According to rev-vdW-DF2, Na2TaBiO6 (R3) (-0.8% biaxial strain in the (0001) plane) has an energy relative to the unstrained cell of 1.186 meV/atom and a mean in-plane stress, positive in tension of -1.724 GPa. At the vdW-DF3-opt2 level, hexagonal-diamond Ge (+2.4% (11-20) biaxial strain) shows an energy relative to the unstrained cell of 12.02 meV/atom and a mean in-plane stress, positive in tension of 3.285 GPa. According to PET-MAD-S 1.6 (machine-learned potential), TiMoGeC3 (P3m1) (+1.6% biaxial strain in the (0001) plane) has an energy relative to the unstrained cell of 4.205 meV/atom and a mean in-plane stress, positive in tension of 2.608 GPa. According to PBEsol, C54 RuAl2 (+1% (100) biaxial strain) has an energy relative to the unstrained cell of 3.347 meV/atom and a mean in-plane stress, positive in tension of 3.823 GPa. According to PET-MAD-S 1.6 (machine-learned potential), B20 NiSi (P213) (-2.4% uniaxial strain along [001]) has an energy relative to the unstrained cell of -0.119 meV/atom and a uniaxial stress, positive in tension of 0.450 GPa. According to PBEsol, half-Heusler TaPtGa (uniaxial strain ε = +1% along [110]) has an energy relative to the unstrained cell of 1.065 meV/atom and a uniaxial stress, positive in tension of 2.141 GPa. At the r2SCAN level, half-Heusler TiCoSb (F-43m) (-0.75% (001) biaxial strain) shows an energy relative to the unstrained cell of 2.227 meV/atom and a mean in-plane stress, positive in tension of -2.511 GPa. According to GAM, CaCdAsH (P63mc) (uniaxial strain ε = +0.5% along [11-20]) has an energy relative to the unstrained cell of 0.082 meV/atom and a uniaxial stress, positive in tension of 0.297 GPa. At the PET-MAD-S 1.6+D3(BJ) (machine-learned potential) level, ordered Sc2Se1.5S0.5Te (C2) (-1% (010) biaxial strain) shows an energy relative to the unstrained cell of 2.080 meV/atom and a mean in-plane stress, positive in tension of -1.296 GPa. At the LDA level, Ag2SnPbBr6 (Cm) (+2% (001) biaxial strain) shows an energy relative to the unstrained cell of 2.195 meV/atom and a mean in-plane stress, positive in tension of 0.523 GPa. At the r2SCAN level, ordered NaSn0.5Ge0.5Cl3 (R3) (uniaxial strain ε = -0.5% along [1-100]) shows an energy relative to the unstrained cell of 0.021 meV/atom and a uniaxial stress, positive in tension of -0.046 GPa. According to PBEsol, Ga3BP4 (P-4m2) (+2.25% biaxial strain parallel to (001), zero out-of-plane strain) has an energy relative to the unstrained cell of 11.97 meV/atom and a mean in-plane stress, positive in tension of 4.580 GPa. According to GFN1-xTB (tight binding), Al3P2As (I-4m2) (+1.5% biaxial strain in the (001) plane) has an energy relative to the unstrained cell of 2.758 meV/atom and a mean in-plane stress, positive in tension of 1.338 GPa. According to MS-B86bl, CsCuC2 (P42/mmc) (uniaxial strain ε = +0.75% along [110]) has an energy relative to the unstrained cell of 0.034 meV/atom and a uniaxial stress, positive in tension of 0.051 GPa. According to r2SCAN+D3(BJ), LiI (P-3m1) (uniaxial strain ε = -0.5% along [1-100]) has an energy relative to the unstrained cell of 0.030 meV/atom and a uniaxial stress, positive in tension of -0.058 GPa. According to PET-MAD-S 1.6 (machine-learned potential), Sc4La3BiO12 (P1) (-1% (001) biaxial strain) has an energy relative to the unstrained cell of 1.807 meV/atom and a mean in-plane stress, positive in tension of -2.309 GPa.